Within TASK, the nitrogen vacancy with an added fluorine atom near the interface of Si3N4 deposited on the polar faces of GaN (1.2 Å deep in a-Si3N4 on Ga-face GaN (0001), interface 1) (remark: one site in one model; a metastable level in HSE06; the same calculation in HSE06 missed its lab check) is found to have a transition level above valence band of GaN (+2/+1) of 2.38 eV and a transition level above valence band of GaN (+1/0) of 1.59 eV.
an Al vacancy near the heterointerface of Al0.25Ga0.75N grown pseudomorphically on GaN(0001) (d = 1.0 Å into Al0.25Ga0.75N from interface 2, (000-1) N-face of GaN abutting Al0.25Ga0.75N, NN: 4 N) was studied in DFT-HSE06 (remark: one site in one model; the defect moves or rebonds away from this site; this method missed its lab check), where its transition level above valence band of GaN (+4/+3) equals 0.03 eV, its transition level below conduction band of GaN (+4/+3) equals 3.18 eV, its transition level above valence band of Al0.25Ga0.75N (+4/+3) equals 0.25 eV, its transition level below conduction band of Al0.25Ga0.75N (+4/+3) equals 3.46 eV, its transition level above valence band of GaN (+3/0) equals 0.85 eV and its transition level below conduction band of GaN (+3/0) equals 2.36 eV.
Within DFT-HSE06, near-interfacial nitrogen vacancy in the SiO2/GaN(1-100) system (3.3 Å deep in GaN, measured from interface 1, 4-fold coordinated by Ga) (remark: one site in one model; this method missed its lab check) is found to have a transition level above valence band of GaN (+3/+1) of 0.58 eV, a transition level below conduction band of GaN (+3/+1) of 2.63 eV, a transition level above valence band of amorphous SiO2 (+3/+1) of 1.47 eV, a transition level below conduction band of amorphous SiO2 (+3/+1) of 6.00 eV, a transition level above valence band of GaN (+1/0) of 3.03 eV and a transition level below conduction band of GaN (+1/0) of 0.18 eV.
near-interfacial nitrogen vacancy in the Al2O3/GaN(0001) system (d = 0.9 Å into GaN, interface 2: N-polar GaN(000-1)/Al2O3) was studied in DFT-r2SCAN (remark: one site in one model; one charge is only metastable; the same calculation in HSE06 missed its lab check), where its transition level above valence band of GaN (0/-1) equals 3.21 eV.
Within DFT-HSE06, a gallium vacancy near the interface of Al2SiO5 with the (0001) surface of GaN (depth 6.1 Å in GaN, interface 1 = Ga-polar (0001) GaN meeting Al2SiO5, 4 N nearest neighbours) (remark: one site in one model; the defect moves or rebonds away from this site; not converged with the cell's size; this method missed its lab check) is found to have a transition level above valence band of GaN (+4/+3) of 0.09 eV, a transition level below conduction band of GaN (+4/+3) of 3.12 eV, a transition level above valence band of amorphous Al2SiO5 (+4/+3) of 0.88 eV, a transition level below conduction band of amorphous Al2SiO5 (+4/+3) of 4.84 eV, a transition level above valence band of GaN (+3/0) of 0.90 eV and a transition level below conduction band of GaN (+3/0) of 2.31 eV.
an Al vacancy near the heterointerface of Al0.5Ga0.5N grown pseudomorphically on GaN(0001) (d = 1.0 Å into Al0.5Ga0.5N from interface 2, (000-1) N-face of GaN abutting Al0.5Ga0.5N, NN: 4 N) was studied in DFT-HSE06 (remark: one site in one model; the defect moves or rebonds away from this site; not converged with the cell's size; this method missed its lab check), where its transition level above valence band of GaN (+3/0) equals 0.76 eV, its transition level below conduction band of GaN (+3/0) equals 2.45 eV, its transition level above valence band of Al0.5Ga0.5N (+3/0) equals 1.13 eV and its transition level below conduction band of Al0.5Ga0.5N (+3/0) equals 3.02 eV.